monoclinic P21/c ZrO₂ co-doped with Sc (9.38%) and V (9.38%) on the cation sublattice, unstressed, disorder represented by a single Zr₂₆Sc₃V₃O₆₄ quasirandom cell by DFT-PBEsol (remark: not checked against measurements) -> smallest pseudocubic lattice constant 5.095 Å, intermediate edge length of the pseudocubic cell 5.147 Å, pseudocubic long-axis length 5.321 Å
bare Mo(110) surface, C atom (bonded to 3 C) of intact adsorbed Pt(MeCp)Me3, adsorbed at an areal density of 0.89/nm² by PBEsol ΔSCF on r2SCAN+rVV10 geometries (remark: its lab check passed, but had no case like this; partly dissociated, with a bond stretched by over 18%) -> C 1s core-electron binding energy (CEBE) from E_F on a scale anchored to one measured line 283.99 eV
B3-type GaN with Sb at 25% cation-site occupancy, unstressed, disorder represented by a single Ga₃₆Sb₁₂N₄₈ quasirandom cell by HSE06 on r2SCAN+rVV10 geometries (remark: not checked against measurements) -> VBM relative to wurtzite, aligned at the anions -0.01 eV, conduction band minimum relative to that of the wurtzite phase, anion-aligned -0.07 eV
cubic Y2O3 [Ia-3], vanadium (V, which isn't a vacancy) on Y's site, on the 24d site with 6 O neighbours at a mean 2.28 Å by G₀W₀@r2SCAN + r2SCAN relaxation energies (remark: less sure for a partly filled d or f shell; the host's gap may be too narrow; not converged with the cell's size; not checked against measurements) -> trap level E_t − E_v (+/2+) 2.32 eV
Co-decorated Σ5(001) twist GB in fcc-Rh, replacing Rh, 1.38 solute atoms per nm² by DFT (LDA) -> magnetic moment of the Co impurity 1.45 μ_B
the gas-phase reaction Si(nPr)(OMe)3 → SiH(OMe)3 + propene by PBE0-D3(BJ) (remark: not checked against measurements) -> ΔH_rxn at 298 K 136.8 kJ mol⁻¹, reaction entropy at a temperature of 298 K and a pressure of 1 bar 177 J/(mol K)
normal spinel magnesium aluminate, substitutional B on the O site (BO) by DFT-HSE06 (remark: this charge state isn't settled) -> d_NN(B–Al) at q = 0 2.15 Å, B displacement from the ideal lattice site, charge state 0 0.26 Å, d_NN(B–Al) at q = -1 2.05 Å, B displacement from the ideal lattice site, charge state -1 0.19 Å, d_NN(B–Al) at q = -2 1.99 Å, B displacement from the ideal lattice site, charge state -2 0.15 Å
magnesium oxide (MgO) [#225], substitutional Er on the Mg site (ErMg), charge state +1, free-carrier scattering neglected, defect concentration 1 × 10²⁰ cm⁻³, T = 300 K, RTA by r2SCAN + T-matrix and Boltzmann transport (remark: this method missed its lab check on dopants that give free carriers; the defect's scattering is probably a little low) -> phonon frequency f_50 at 50% of the accumulated κ_ph 6.8 THz, MFP at the 50% point of the phonon thermal conductivity accumulation function 21 nm
Ba1 Pb1 [#63], r2SCAN-relaxed structure, c < a < b by DFT-HSE06 -> mean Fermi velocity v_F 6.43 ×10⁵ m/s
Ge–Si bond cleavage in Ge(GeH₃)₂(OH)-SiH₃ (a cluster model of SiGe) by F⁻ in aqueous solution, 1 M etchant, +3 explicit H2O, direct reaction, no adduct formed by LC-ωPBE-D3(BJ)/SMD//B3LYP-D4 (remark: this method missed its lab check; ωB97M-V's barriers for Ge and SiGe are far above those from measured etch rates) -> free energy of activation ΔG_act (25 °C, max. rise from reactants or any prior minimum) 155.8 kJ mol⁻¹, log10 of the Eyring rate constant per bond (s⁻¹) at 25 °C and 1 M etchant -14.5
amorphous oxide with a metal composition of In:Ga:Zn = 1:1:2, In atom (bonded to 5 O; to 6 O without the defect; 3.95 Å from the defect) at an O vacancy (charge +2; the missing O was bonded to 1 In, 1 Ga and 2 Zn; nearest metals Zn at 2.4 Å, In at 2.4 Å, Zn at 2.6 Å, Ga at 2.8 Å and Ga at 3.6 Å) by DFT-r2SCAN (remark: not checked against measurements; a learned potential made the glass; includes a lasting rearrangement of the glass; without the cell's charged background, about 0.2 eV higher per unit of positive charge; with the core hole its sign may differ) -> initial-state In 1s core-level binding energy shift relative to the In average in the defect-free film 0.15 eV, initial-state chemical shift of the In 1s XPS binding energy from the same atom's defect-free value 0.17 eV
gas-phase reaction AlH3(NEtMe2) + H2O → AlH2(OH)(NEtMe2) + H2 by ωB97M-V//PBE0-D3(BJ) (remark: not checked against measurements) -> ΔH_rxn at 298 K -120.3 kJ mol⁻¹, reaction Gibbs energy, Δ_rG, at T = 298 K and p = 1 bar -111 kJ mol⁻¹, reaction Gibbs energy, Δ_rG, at T = 500 K and p = 1 bar -105 kJ mol⁻¹, reaction Gibbs energy, Δ_rG, at T = 700 K and p = 1 bar -101 kJ mol⁻¹
Cl on S's site beside a vacancy of S in the same plane in free-standing monolayer 2H-MoS2 by rev-vdW-DF2 (remark: not checked against measurements) -> binding energy of the complex for neutral defects (positive means attraction) 0.52 eV
amorphous oxide with a metal composition of In:Ga:Zn = 5:1:6, O atom (bonded to 1 In, 1 Ga and 1 Zn; 3.91 Å from the defect) at an O vacancy holding two H (charge +2; as one H on metal and a hydroxyl; the missing O was bonded to 2 In and 1 Ga; nearest metals Ga at 1.7 Å, In at 2.1 Å, Zn at 3.2 Å, In at 3.3 Å and Zn at 3.4 Å) by DFT-r2SCAN (remark: such values missed their lab check; a learned potential made the glass) -> oxygen-17 quadrupolar coupling C_Q -4.74 MHz, asymmetry η_Q of the quadrupole coupling tensor 0.79
a single Mo adatom on bare GaN(10-10) by rev-vdW-DF2 (remark: the same calculation in r2SCAN+rVV10 missed its lab check on metal adatoms; the adatom is metastable, as it's lower once it enters or rearranges the surface) -> atomic adsorption energy with respect to the isolated atom (negative means binding) -3.339 eV
an isolated pair of neutral Ti and Nb atoms, lowest electronic state found, relative to the separate atoms by scalar-relativistic r2SCAN (remark: not checked against measurements; r2SCAN's free Ti atom has a configuration that isn't the lowest in CCSD(T)) -> interatomic potential energy U(r) at r = 1.5 Å 4.925 eV, interatomic potential energy U(r) at r = 1.6 Å 1.074 eV, interatomic potential energy U(r) at r = 1.8 Å -2.061 eV, interatomic potential energy U(r) at r = 2 Å -2.463 eV
the gas-phase reaction MnCp(CO)2(SMe2) → MnCp(CO)(SMe2) + CO by PBE0-D3(BJ) -> d(Mn-C) to the leaving ligand in the reactant 1.762 Å, total WMBO to the leaving ligand 1.10, k_rel (relaxed force constant) of the bond undergoing dissociation 347 N/m, q_Bader(leaving ligand) in the reactant -0.33 e, D_e (frozen fragment geometries) 235 kJ mol⁻¹
silver (Ag) [#225], Ni–vacancy pair (VAg–NiAg), ground-state configuration along the migration path by DFT-PBEsol (remark: a rival form or path lies close; this method missed its lab check) -> relaxation volume -11.6 Å³
amorphous InGaZnO4 (cooled at 3 K/ps), O atom (bonded to 1 In, 1 Ga and 2 Zn; 3.75 Å from the defect) at an O vacancy (charge +2; the missing O was bonded to 3 Ga; nearest metals Ga at 1.7 Å, Ga at 2.1 Å, Ga at 2.7 Å, Ga at 2.7 Å and In at 3.3 Å) by HSE06 on r2SCAN geometries (remark: such values missed their lab check; a learned potential made the glass; includes a lasting rearrangement of the glass) -> oxygen-17 quadrupolar coupling C_Q -3.35 MHz
bare W(110) surface, Mo atom (in Cl2Mo; bonded to 2 Cl, and to 4 W of the surface) of reacted MoCl5 (split into Cl2Mo (on W) and 3 × Cl (on W)), adsorbed at an areal density of 0.88/nm² by RPBE ΔSCF on r2SCAN+rVV10 geometries (remark: not checked against measurements; other products may be lower; less sure for a transition metal in a compound) -> Mo 3d5/2 core-level shift vs. Mo bonded to 6 C in gaseous molybdenum hexacarbonyl (adsorbate-free surface work function added) -2.49 eV
system of two uncharged Li atoms in free space, ΔE = E_pair − ΣE_atom, lowest electronic state identified by scalar-relativistic ωB97M-V (remark: not checked against measurements) -> interatomic potential energy U(r) at r = 0.6 Å 28.84 eV, interatomic potential energy U(r) at r = 0.7 Å 18.24 eV, interatomic potential energy U(r) at r = 0.8 Å 12.16 eV, interatomic potential energy U(r) at r = 0.9 Å 8.565 eV, interatomic potential energy U(r) at r = 1 Å 6.336 eV, interatomic potential energy U(r) at r = 1.1 Å 4.850 eV
non-crystalline HfO₂ with 6.7 surface OH groups per square nanometer, reaction O-H* + HfCpCl3 → O-HfCl3* + CpH (HfCpCl3 = trichloro(cyclopentadienyl)hafnium) at a full inhibitor layer of bis(dimethylamino)dimethylsilane (bound by SiMe2(NMe2)2 + H* → SiC4H12N* + C2H7N; 1.7 per nm²), lateral cell area 1.19 nm², under 10 Pa of gas by transition-state theory on ωB97M-V//r2SCAN+rVV10 (remark: not checked against measurements; one patch of a glass that a learned potential made; with estimated vibrations) -> log10 of the site-normalized net reaction rate in s⁻¹ at 150 °C, with competing channels neglected -9.3, log10 of the site-normalized net reaction rate in s⁻¹ at 250 °C, with competing channels neglected -7.9, log10 of the site-normalized net reaction rate in s⁻¹ at 350 °C, with competing channels neglected -6.9
intermediate in the gas-phase exchange of ligands between Al(CH₃)₂Cl and AlI₃ to give Al(CH₃)₂I and AlClI₂, singlet state, old and new bonds both present by ωB97M-V//ωB97X-D3(BJ) (remark: not checked against measurements) -> enthalpy relative to the separated reactants at 298 K -118.9 kJ mol⁻¹
neutral H atom interacting with a neutral Br atom in vacuum, lowest-energy spin-unrestricted solution found by scalar-relativistic r2SCAN -> twice the total spin projection (2S_z) at 0.05 Å 0.00, twice the total spin projection (2S_z) at 0.07 Å 0.00, twice the total spin projection (2S_z) at 0.1 Å 0.00, twice the total spin projection (2S_z) at 0.125 Å 0.00, twice the total spin projection (2S_z) at 0.15 Å 0.00, twice the total spin projection (2S_z) at 0.2 Å 0.00
gas-phase ion-pair dissociation e⁻ + MoOBr₃ → MoBr₃⁺ + O⁻ + e⁻ by ωB97M-V//ωB97X-D3(BJ) (remark: not checked against measurements) -> thermochemical reaction threshold ΔE(0 K) 13.22 eV
an isolated pair of neutral C and Pt atoms, lowest electronic state found, head-on collision, by centre-of-mass energy by scalar-relativistic MP2 (remark: not checked against measurements; lacks spin-orbit coupling, which matters here) -> closest-approach distance at 1 eV 1.261 Å, closest-approach distance at 3 eV 1.233 Å, closest-approach distance at 10 eV 1.156 Å, closest-approach distance at 30 eV 1.028 Å, closest-approach distance at 100 eV 0.838 Å
pristine Ru(0001), reaction Hf(NEtMe)4 → C12H31HfN4* + H* (by C-H scission; Hf(NEtMe)4 = tetrakis(ethylmethylamido)hafnium) at a full inhibitor layer of ethanol (bound by EtOH → C2H5O* + ½ H2; 5.7 per nm²), lateral cell area 1.57 nm², under 10 Pa of gas by transition-state theory on optB88-vdW//r2SCAN+rVV10 (remark: not checked against measurements; a product has no bond to the surface, and might desorb; an unconfirmed saddle; assumes that the H is carried off; the inhibitors move aside, over an unknown barrier; with estimated vibrations) -> log10 of the site-normalized net reaction rate in s⁻¹ at 150 °C, with competing channels neglected -15.9, log10 of the site-normalized net reaction rate in s⁻¹ at 250 °C, with competing channels neglected -14.2, log10 of the site-normalized net reaction rate in s⁻¹ at 350 °C, with competing channels neglected -13.0
interstitial O₂ molecule in 4:1:1 amorphous In-Ga-Zn oxide (ratio In:Ga:Zn), at a void-edge site hosting molecular O₂ (S = 1) at q = 0, neither O coordinated to a metal, E_F = E_C, O₂ gas reference by HISS (remark: a learned potential made the glass; not checked against measurements, and a related check on crystals missed; without dispersion; one site in one model) -> E^f (q = 0) 1.02 eV, E^f (q = -1) 0.13 eV, E^f (q = -2) -0.92 eV
gas-phase reaction Zr(N(CH3)2)4 + cyclo[NHSiH2NHSiH2] → Zr(cyclo[NSiH2NHSiH2])(N(CH3)2)3 + HN(CH3)2, second reactant: a molecular model of a silazane ring of two Si; surface modeled: silicon nitride by r2SCAN-D4//ωB97X-D3(BJ) (remark: not checked against measurements; a structure keeps a stray imaginary mode) -> enthalpic barrier at 298 K from infinitely separated reactants along the singlet reaction path -11.7 kJ mol⁻¹
reaction Co(iPr-dad)2(g) + 3/2 SiH3Cl(g) → CoSi(s) + 2 CH3CH(CH3)NCCHNC(CH3)CH3(g) + 1/2 SiHCl3(g) + 4 H2(g), iPr-dad: 1,4-diisopropyl-1,4-diazabutadiene by rev-vdW-DF2 (remark: this method missed its lab check, putting depositions too far uphill) -> reaction energy (electronic) 2.20 eV, ΔG_rxn (200 °C, each gas at 1 bar) -1.22 eV, ΔG_rxn (300 °C, each gas at 1 bar) -1.82 eV, ΔG_rxn (400 °C, each gas at 1 bar) -2.41 eV
the gas-phase dissociation InMe2(NHtBu) → InMe(NHtBu) + CH3 by PBE0-D3(BJ)//ωB97X-D3(BJ) (remark: not checked against measurements) -> ΔE_diss(0 K) 2.63 eV
H₂(ads) + I(ads) → HI(ads) + H(ads) on Al/Sc-terminated Al₃Sc(111) by RPBE//rev-vdW-DF2 (remark: a lower path, on which other bonds change too, may exist) -> activation energy relative to the separately adsorbed reactants 1.54 eV